Computed values

In interstitial in a-Ni$_{55}$W$_{45}$, largest-void insertion with ionic relaxation, mean of the per-site values | PBEsol on r2SCAN geometries (remark: not checked against measurements; a learned potential made the glass) | incorporation energy with respect to bulk In 0.65 eV
ZrN in Fm-3m, Ca on Zr's site, rich limits set by the pure elements or spontaneous vacancies, ignoring other compounds | r2SCAN (remark: not checked against measurements) | solution energy of Ca under Zr-rich conditions, relative to bulk Ca 0.31 eV | solution energy of Ca under N-rich conditions, relative to bulk Ca -1.91 eV
TiSi in Pnma, interstitial Cr | optB86b-vdW on r2SCAN geometries (remark: not checked against measurements) | heat of solution of Cr from bulk chromium 3.85 eV
RuTi in No. 221, C bound to the Ru vacancy, C with 1 Ru and 4 Ti neighbors, incl. vacancy formation, μ_C from diamond, μ_Ru from pure Ru | r2SCAN+rVV10 on rescaled r2SCAN geometries (remark: not checked against measurements) | solution energy E$_{sol}$ excluding zero-point energy 3.46 eV
VN in P-6m2, Bi on N's site, rich limits set by the pure elements or spontaneous vacancies, ignoring other compounds | PBEsol on r2SCAN geometries (remark: not checked against measurements) | solution energy of Bi under V-rich conditions, relative to bulk Bi 11.40 eV | solution energy of Bi under N-rich conditions, relative to bulk Bi 14.15 eV
purple plague in No. 225, boron in an interstitial position, most stable site, B taken from α-rhombohedral B | r2SCAN+rVV10 on rescaled r2SCAN geometries (remark: not checked against measurements; the lowest interstitial has a host atom off its site, which may take a high barrier to reach) | solution energy E$_{sol}$ excluding zero-point energy 2.70 eV
Nb$_{4}$N$_{3}$ in No. 139, iron substituting for nitrogen, lowest-energy inequivalent site | PBEsol on r2SCAN geometries (remark: not checked against measurements) | solution energy of Fe relative to bulk Fe and N$_{2}$ 5.57 eV
Pt interstitial in a-Hf$_{41}$Si$_{11}$N$_{48}$, largest-void insertion with ionic relaxation, mean of the per-site values | PBEsol on r2SCAN geometries (remark: not checked against measurements; a learned potential made the glass) | incorporation energy with respect to bulk Pt -0.90 eV
Au interstitial in a-Si$_{3}$N$_{4}$, q = 0, average of the lowest-energy sites of the cells | PBEsol on r2SCAN geometries (remark: not checked against measurements; a learned potential made the glass; the guest binds to a flaw of the glass in some cells) | incorporation energy with respect to bulk Au 2.28 eV | solution energy relative to a free gold atom -1.45 eV
tantalum nitride in No. 187, germanium substituting for tantalum, chemical-potential range limited by precipitation of the pure elements or by vacancies forming spontaneously, without other compounds as competing phases | PBEsol on r2SCAN geometries (remark: not checked against measurements) | solution energy of Ge under Ta-rich conditions, relative to bulk Ge 4.32 eV | solution energy of Ge under N-rich conditions, relative to bulk Ge 1.65 eV
zirconium carbide in No. 225, niobium in an interstitial position | r2SCAN (remark: not checked against measurements) | heat of solution of Nb from bulk niobium 8.17 eV
rhodium silicide in No. 62, bromine in an interstitial position, preferred site, Br from HBr with H$_{2}$ evolution | r2SCAN+rVV10 on rescaled r2SCAN geometries (remark: not checked against measurements; the lowest interstitial has a host atom off its site, which may take a high barrier to reach; the small cell strains the interstitial, raising its energy) | solution energy E$_{sol}$ excluding zero-point energy 6.01 eV | E$_{sol}$ incl. r2SCAN ZPE 6.02 eV
ditungsten carbide in No. 162, tin in an interstitial position | PBEsol on r2SCAN geometries (remark: not checked against measurements; a lower, disordered structure isn't counted) | heat of solution of Sn from bulk tin 8.01 eV
iridium monosilicide in No. 62, bismuth substituting for iridium | PBEsol on r2SCAN geometries (remark: not checked against measurements) | defect formation energy of dissolved Bi, chemical potentials fixed by bulk Bi and bulk Ir 4.22 eV
In interstitial in a-La$_{2}$O$_{3}$, +3 charge state, Fermi level at the middle of the gap, averaged over supercells using the most stable site in each | PBEsol on r2SCAN geometries (remark: not checked against measurements; a learned potential made the glass; the glass settled further in some cells; this method may prefer other sites) | incorporation energy with respect to bulk In 0.34 eV | solution energy relative to a free indium atom -2.39 eV
molybdenum phosphide in No. 187, C bound to the P vacancy, C with 6 Mo neighbors, incl. vacancy formation, μ_C from diamond, μ_P from pure P | r2SCAN+rVV10 on rescaled r2SCAN geometries (remark: not checked against measurements) | solution energy E$_{sol}$ excluding zero-point energy 2.36 eV
niobium trialuminide in No. 139, germanium substituting for aluminum, lowest-energy inequivalent site | PBEsol on r2SCAN geometries (remark: not checked against measurements) | defect formation energy of dissolved Ge, chemical potentials fixed by bulk Ge and bulk Al 0.27 eV
trinickel silicide in No. 221, sodium in an interstitial position | RPBE on r2SCAN geometries (remark: not checked against measurements; it pushes an atom of Ni off its site) | heat of solution of Na from bulk sodium 5.57 eV
tantalum hemicarbide in No. 164, indium in an interstitial position | r2SCAN (remark: not checked against measurements; it pushes an atom of C off its site) | heat of solution of In from bulk indium 9.07 eV
Ni$_{2}$Al$_{3}$ in No. 164, Br bound to the Ni vacancy, Br neighboring 7 Al, incl. Ni vacancy formation, μ_Br from Br$_{2}$(g), μ_Ni from pure Ni | RPBE on rescaled r2SCAN geometries (remark: not checked against measurements) | solution energy E$_{sol}$ excluding zero-point energy 3.89 eV | E$_{sol}$ incl. r2SCAN ZPE 3.91 eV
Pd2Si in P-62m, Fe on Si's site, the lowest of the inequivalent sites, rich limits set by the pure elements or spontaneous vacancies, ignoring other compounds | PBEsol on r2SCAN geometries (remark: not checked against measurements) | solution energy of Fe under Pd-rich conditions, relative to bulk Fe 0.25 eV | solution energy of Fe under Si-rich conditions, relative to bulk Fe 2.55 eV
platinum dialuminide in No. 225, I bound to the Pt vacancy, I neighboring 8 Al, incl. Pt vacancy formation, μ_I from HI with H$_{2}$ as product, μ_Pt from pure Pt | r2SCAN+rVV10 on rescaled r2SCAN geometries (remark: not checked against measurements) | solution energy E$_{sol}$ excluding zero-point energy 3.28 eV | E$_{sol}$ incl. r2SCAN ZPE 3.29 eV
Mo3Si in Pm-3n, interstitial N, most stable site, N next to 1 Si and 2 Mo, N taken from NH3 with release of H2 | r2SCAN+rVV10 on rescaled r2SCAN geometries (remark: not checked against measurements) | solution energy E$_{sol}$ excluding zero-point energy 3.26 eV | E$_{sol}$ incl. r2SCAN ZPE 2.85 eV
Mo$_{3}$Al in No. 223, manganese substituting for molybdenum | r2SCAN (remark: not checked against measurements) | defect formation energy of dissolved Mn, chemical potentials fixed by bulk Mn and bulk Mo 0.69 eV
TiO$_{2}$ (amorphous), one N2 molecule, lowest-energy interstitial site of one cell, centre 2.24 Å from the nearest pristine host atom, shortest contact with the host N···Ti 2.36 Å | r2SCAN on r2SCAN+rVV10 geometries (remark: not checked against measurements; a learned potential made the glass; bonds of the glass change) | dissolution energy (referenced to the free gas, negative if favorable) 1.61 eV
WC in P-6m2, Be on W's site | PBEsol on r2SCAN geometries (remark: not checked against measurements; may not be converged with the cell's size) | defect formation energy of dissolved Be, chemical potentials fixed by bulk Be and bulk W 4.69 eV
Zr-atom interstitial in amorphous SiCN:H film material with hydrogen concentration of 39 at.%, q = 0, average of the lowest-energy sites of the cells | r2SCAN+rVV10 on r2SCAN geometries (remark: not checked against measurements; the glass is a bond-switching model) | incorporation energy with respect to bulk Zr -0.03 eV | solution energy relative to a free zirconium atom -5.99 eV
Hf interstitial in a-Hf$_{41}$Si$_{11}$N$_{48}$, largest-void insertion with ionic relaxation, mean of the per-site values | PBEsol on r2SCAN geometries (remark: not checked against measurements; a learned potential made the glass) | incorporation energy with respect to bulk Hf -0.34 eV
interstitial Sn in organosilicate glass (SiCOH) with a methyl-to-Si ratio of 1, +2 charge state, Fermi level at the middle of the gap, averaged over supercells using the most stable site in each | r2SCAN (remark: not checked against measurements; the glass is a bond-switching model) | incorporation energy with respect to bulk Sn 4.22 eV | solution energy relative to a free tin atom 1.09 eV
Os in P63/mmc, Y on Os's site | r2SCAN (remark: not checked against measurements) | heat of solution of Y from bulk yttrium 2.11 eV
titanium disilicide in No. 63, germanium in an interstitial position | r2SCAN (remark: not checked against measurements; it pushes an atom of Si off its site) | heat of solution of Ge from bulk germanium 4.79 eV
Co interstitial in a-ZrO$_{2}$, +1 charge state, Fermi level at the middle of the gap, averaged over supercells using the most stable site in each | DD-PBE0 on r2SCAN geometries (remark: not checked against measurements; a learned potential made the glass) | solution energy relative to a free cobalt atom -3.67 eV